monoclinic ZrO₂ (P21/c) alloyed with Gd and Nb at 12.5% and 12.5% of the metal sites, respectively, unstressed, disorder represented by a single Zr₂₄Gd₄Nb₄O₆₄ quasirandom cell by r2SCAN meta-GGA -> mean static permittivity (at fixed strain) 22.1, lowest principal static permittivity (at fixed strain) 17.5, middle principal static permittivity (at fixed strain) 23.2, highest principal static permittivity (at fixed strain) 25.5
amorphous Si₃N₄ surface with 4.3 NH₂ nm⁻² and 4.3 NH nm⁻², reaction [C5H7O2]* + Mo(C6H6)2 → [C5H7O2]Mo(C6H6)* + C6H6 at a full inhibitor layer of acetylacetone (enol) (bound by Hacac + NH2* → C5H7O2* + NH3; 3.4 per nm²), in-plane cell area 1.16 nm² by rev-vdW-DF2//r²SCAN+rVV10 (remark: not checked against measurements; a structure isn't fully relaxed; its edge-sharing tetrahedra may be unusually reactive; one patch of a glass that a learned potential made; the slab has a lower form) -> reaction energy (from the separated reactants to the adsorbed products) 0.68 eV, reaction energy (from the separated reactants to the separated products) 1.11 eV
SnOCl → SnCl + O (gas phase) by r²SCAN-D4//ωB97X-D3(BJ) (remark: not checked against measurements) -> bond dissociation energy at 0 K 3.57 eV
Nb_Si in TiSi₂(111) (C54 phase, Si termination, depth 4.4 Å), a < b < c setting by RPBE on rescaled rev-vdW-DF2 geometries (remark: the same calculation in rev-vdW-DF2 missed its lab check on pure metals; the clean surface is partly reconstructed) -> substitution energy (Nb taken from solid Nb, Si returned to solid Si) 1.41 eV
ZrO₂ + 12.5 at.% Y (cation basis), orthorhombic Pbca, antipolar, with 3.12% of O sites empty to balance the dopant charge, unstressed, disorder represented by a single Zr₂₈Y₄O₆₂ quasirandom cell by r²SCAN+rVV10 (remark: not checked against measurements; a more distorted form of the stress-free polar phase is lower) -> energy relative to the polar Pca21 phase -18.6 meV per formula unit
CaCu₂Ge₂ (I4/mmm), single-crystalline, specularity parameter p = 0, average over crystal orientations by PBEsol + a Boltzmann size-effect model (remark: not checked against measurements; its bulk resistivity comes from a calculation that missed its lab check) -> thin-film resistivity at 295 K (5 nm thick) 22.1 μΩ cm, thin-film resistivity at 295 K (10 nm thick) 16.4 μΩ cm, thin-film resistivity at 295 K (20 nm thick) 13.3 μΩ cm, thin-film resistivity at 295 K (50 nm thick) 11.4 μΩ cm
CH₃F(a) → CH₃(a) + F(a) on the Si-terminated (112) face of the tetragonal polymorph of MoSi₂ by optB88-vdW//rev-vdW-DF2 (remark: the same calculation in rev-vdW-DF2 missed its lab check; a structure isn't fully relaxed) -> activation barrier from the adsorbed reactant 0.48 eV, energy of the transition state relative to the gas-phase reactant 0.21 eV
pristine Mo(110), reaction MoO2Cl2 → MoO2Cl* + Cl* at a full inhibitor layer of acetic acid (bound by AcOH → C2H3O* + O* + ½ H2; 3.9 per nm²), less one molecule per cell,, 1.54 nm² supercell, gas pressure 10 Pa by transition-state theory on optB88-vdW//r²SCAN+rVV10 (remark: not checked against measurements; with estimated vibrations) -> log10 of the rate constant of the reaction from the adsorbed state in s⁻¹ (400 °C) 10.3
amorphous In-Zn-O with In:Zn = 1:1, O atom (neighbours Zn at 1.91 Å (which has 5 O), In at 2.16 Å (6 O), In at 2.21 Å (6 O), In at 2.26 Å (6 O)), quenched, defect-free, sample ID 4, 1 eV broadening applied, energy calibrant: measured ZnO peak by r²SCAN with a full core hole (remark: not checked against measurements; a learned potential made the glass) -> peak cross-section of the O K-edge absorption (1st of 2 peaks) 0.91 Mb, peak cross-section of the O K-edge absorption (2nd of 2 peaks) 0.73 Mb
a-SiN:H ([H] = 20 at.%, cell composition Si₄₄N₆₂H₂₆), one H2O molecule, lowest-energy solute site in one amorphous cell, centred 2.05 Å from the nearest atom of the solute-free host, minimum solute–host separation r(H–N) = 1.86 Å by r²SCAN on r²SCAN+rVV10 geometries (remark: not checked against measurements; the glass is a bond-switching model; for the intact gas, which may also react with the glass) -> solution energy (from the free gas, negative if bound) -0.58 eV
the transition state of the gas-phase ligand exchange IrCl3 + Zn(C2H5)2 → Ir(C2H5)Cl2 + Zn(C2H5)Cl, triplet path by ωB97X-D3(BJ) -> Zn-Cl distance (forming bond) 3.70 Å, Zn-Cl Mayer bond order (forming bond) 0.07
gaseous GeHI3, name: triiodogermane by ωB97M-V//ωB97X-D3(BJ) -> I 5p share of the extra electron's orbital in the relaxed anion 58 %, Ge 4s share of the extra electron's orbital in the relaxed anion 24 %, Ge 4p share of the extra electron's orbital in the relaxed anion 13 %, root-mean-square radius of the extra electron's orbital in the relaxed anion 2.8 Å
gas-phase reaction BH2OH → BHO + H2 by optB88-vdW//PBE0-D3(BJ) (remark: the same calculation in ωB97M-V missed its lab check on main-group barriers) -> activation enthalpy at 298 K (one step) 209.9 kJ/mol
P at the coincidence boundary between Mo (110) and TiN (001), 1 solute per 0.84 nm², 12:10 surface unit cell match, twist angle 26.2°, TiN strain -1.9% and -4.1% by RPBE (remark: the same calculation in r2SCAN missed its lab check; an idealized interface, with no sites tried inside the TiN; the fracture surfaces are metastable) -> Rice-Wang change in the work of separation per solute atom (negative if embrittling) (solute on the TiN fracture surface) 2.97 eV
silicon (100)-(2×1) with a single fluorine on each dimer atom, etch step (*Si)SiF3 + F(g) → *Si• + SiF4(g) (F• breaking the last Si-Si back bond; once the site has reacted with 2 F2), 1.18 nm² slab cell by rev-vdW-DF2//r²SCAN+rVV10 (remark: r2SCAN+rVV10 missed its lab check on barriers; its electronic state is in doubt; no saddle was found; semilocal DFT tends to lower or remove radicals' barriers) -> overall barrier (largest rise from any state to a later one, desorption included) 0.34 eV
tetragonal GeSi3 (P-4m2, no. 115), erbium at the germanium position, ordered alloy, chemical potentials referenced to the elemental phases by rev-vdW-DF2 with HSE06 band edges (remark: not converged with the cell's size; the guest's 4f shell is frozen; not checked against measurements) -> formation energy with Fermi level in mid gap 2.13 eV, most stable charge with Fermi level in mid gap -1 e
non-crystalline SiO₂ with 4.1 surface OH groups per square nanometer, reaction [C5H9O2]* + MoO2Cl2 → Cl* + [C5H9O2]MoO2Cl at a full inhibitor layer of pivalic acid (bound by tBuCOOH + OH* → C5H9O2* + H2O; 2.8 per nm²), less one molecule per cell,, in-plane cell area 1.45 nm² by HSE06-D3(BJ)//r²SCAN+rVV10 (remark: not checked against measurements; one patch of a glass that a learned potential made; the slab has a lower form) -> transition-state energy (relative to the separated reactants) 1.01 eV, activation barrier (from the adsorbed state) 1.82 eV, reaction energy (from the separated reactants to the adsorbed products) 0.52 eV, reaction energy (from the separated reactants to the separated products) 0.42 eV
NbOI₂-structured monolayer NbOBr₂, at +4% biaxial strain, in a form with the cell's two metals shifted opposite ways, on the polar form's lattice by DFT-LDA (remark: not checked against measurements) -> energy relative to the polar form 12.05 meV per 8-atom cell
bare W(110) versus amorphous Si3N4 with 4.3 NH2 and 4.3 NH per nm², initial uptake of HfCl4 after the inhibitor acetylacetone (enol) (100 Pa; a full layer wherever it stays), precursor at 10 Pa by transition-state theory on rev-vdW-DF2//r²SCAN+rVV10 (no better than guessing on published processes) (remark: this method missed its lab check on sticking probabilities; first steps on ideal surfaces, not a film's selectivity; one patch of a glass that a learned potential made; the limits are for a further step that takes 1 s or no time; the slab has a lower form; this approach missed its lab check on selectivity; uptake on Si3N4 may be too high; uptake on W(110) is rough) -> lower limit of log10 of the uptake rate on W(110) over that on Si3N4 (150 °C) -18.6, lower limit of log10 of the uptake rate on W(110) over that on Si3N4 (250 °C) -18.5, lower limit of log10 of the uptake rate on W(110) over that on Si3N4 (350 °C) -18.3, upper limit of log10 of the uptake rate on W(110) over that on Si3N4 (150 °C) -10.7, upper limit of log10 of the uptake rate on W(110) over that on Si3N4 (250 °C) -9.6, upper limit of log10 of the uptake rate on W(110) over that on Si3N4 (350 °C) -8.8
GaN, Oᵢ, q = +1, S = 1/2, no electron-phonon scattering, orientational average by r²SCAN + T-matrix and Boltzmann transport (remark: this method missed its lab check on dopants that give free carriers; the defect's scattering is probably a little low; leaves out scattering by the defect's spin or reorientation) -> lattice thermal conductivity at 300 K (1e17 defects/cm³) 240 W/(m K), lattice thermal conductivity at 300 K (1e18 defects/cm³) 238 W/(m K), lattice thermal conductivity at 300 K (1e19 defects/cm³) 216 W/(m K), lattice thermal conductivity at 300 K (1e20 defects/cm³) 136 W/(m K), lattice thermal conductivity at 300 K (1e21 defects/cm³) 56.0 W/(m K)
bare Ru(0001) surface, C atom (in C6H18N3Ti; bonded to 3 H and N; C-N 1.44 Å) of the adsorbed product of the step Ti(NMe2)4 → Ti(NMe2)3* + NMe2*, coverage 0.99 × 10¹⁴ cm⁻² by r²SCAN on r²SCAN+rVV10 geometries (remark: the product may have lower forms; the hole is probably overscreened in this small cell) -> Bader charge of C (with the core hole, counting its charge) -0.75 e, adsorbate's gain of Bader electrons with the core hole (which overstates the charge transfer) 0.66
bare NiAl(110), O atom (bonded to 2 O) of intact adsorbed O3, coverage 1.08 per nm² by PBEsol ΔSCF on r²SCAN+rVV10 geometries (remark: its lab check passed, but had no case like this; at best metastable, as a reacted form is lower) -> core-level O 1s binding energy (from the Fermi level, calibrated to one measured line) 532.10 eV
H-covered Ge(100) at 6.3 H atoms/nm², starting from the clean p(2×2) buckled-dimer surface, removal of one surface atom as GeH4(g), 1.28 nm² slab cell by r²SCAN+rVV10 (remark: not checked against measurements; an upper bound) -> removal energy (at the easiest site found, with any ligands taken from the surface) 4.45 eV
antipolar orthorhombic ZrO₂ (space group Pbca) in which gadolinium and gallium substitute for 6.25% and 6.25% of the cations, respectively, and 3.12% of the oxygen sites are left empty to compensate, unstressed, disorder represented by a single Zr₂₈Gd₂Ga₂O₆₂ quasirandom cell by r²SCAN+rVV10 -> volume per cation site 33.80 Å³
pristine Cu(111), reaction RuO4 → RuO3* + O* at a full inhibitor layer of ethanethiol (bound by EtSH → C2H5S* + ½ H2; 6.1 per nm²), less one molecule per cell,, in-plane cell area 1.48 nm² by optB88-vdW//r²SCAN+rVV10 (remark: not checked against measurements) -> reaction energy (from the separated reactants to the adsorbed products) -1.70 eV
amorphous In-Zn-O with In:Zn = 1:3, Zn atom (neighbours O at 1.92, 1.95 and 1.99 Å; H at 1.61 Å; nearest metal Zn at 2.50 Å; 1.61 Å from the defect) at an O vacancy holding one H (charge +1; as H on metal; the missing O was bonded to 1 In and 3 Zn; nearest metals Zn at 1.7 Å, In at 2.1 Å, Zn at 2.2 Å, Zn at 2.5 Å and Zn at 3.1 Å) by r2SCAN meta-GGA (remark: such values missed their lab check; a learned potential made the glass) -> quadrupole coupling C_Q of ⁶⁷Zn 14.2 MHz, field-gradient asymmetry η 0.73
amorphous phase of In-Ga-Zn-O with 10:1:1 cation stoichiometry, O atom (bonded to 3 In and 1 Zn; 2.51 Å from the defect) at an O vacancy (charge +2; the missing O was bonded to 3 In and 1 Zn; nearest metals Zn at 2.3 Å, In at 2.3 Å, In at 2.4 Å, In at 2.7 Å and Zn at 3.1 Å) by r2SCAN meta-GGA (remark: not checked against measurements; a learned potential made the glass; without the cell's charged background, about 0.2 eV higher per unit of positive charge; with the core hole its sign may differ) -> initial-state O 1s binding-energy shift (relative to its element's mean in the defect-free film) 0.60 eV, initial-state O 1s binding-energy shift (relative to the same atom without the defect) 0.65 eV
the reaction acac* → CH3C(O)CHC(CH2)O* + H* on Rh(111), acac: acetylacetonate by r²SCAN+rVV10//rev-vdW-DF2 (remark: the same calculation in rev-vdW-DF2 missed its lab check; the slab's lower magnetic state isn't used) -> activation barrier from the adsorbed reactant 0.32 eV
the coincidence interface of Ru(0001) with N-terminated wurtzite AlN(000-1), matched at 4:3 surface cells, rotated by 30°, AlN strained by 0.5% and 0.5% by r2SCAN meta-GGA (remark: not checked against measurements; an idealized interface; its electronic or magnetic state is unsure) -> work of cleaving inside the Ru, leaving its interfacial layer attached 5.36 J/m²
N + Os system (two neutral atoms in free space), lowest-energy electronic solution found, vs. two non-interacting atoms by scalar-relativistic PBE0 (remark: not checked against measurements; lacks spin-orbit coupling, which matters here) -> interaction energy (1.4 Å apart) -3.477 eV, interaction energy (1.5 Å apart) -5.124 eV
complex formation in water (C₅HF₆O₂⁻ + [Fe(H₂O)₆]³⁺ ⇌ [Fe(C₅HF₆O₂)(H₂O)₄]²⁺ + 2 H₂O), ligand, in any protonation state: hexafluoroacetylacetonate by r²SCAN-D4/SMD//B3LYP-D4 with 12 explicit outer waters (remark: the same calculation in ωB97M-V/SMD missed its lab check; the method's mean absolute error on like measurements is 1.9 log units) -> log10 of the binding constant at 25 °C 5.9
clean cobalt (0001) surface, ordered monolayer of the phosphonic acid C6H7O3P (R-PO(OH)2 → RPO3* + H2, R = phenyl), coverage 3.81 molecules nm⁻², 2 per surface cell by rev-vdW-DF2 -> mean number of bonds to the surface 4 per molecule, mean bond length from the molecule's O to the surface's Co 2.03 Å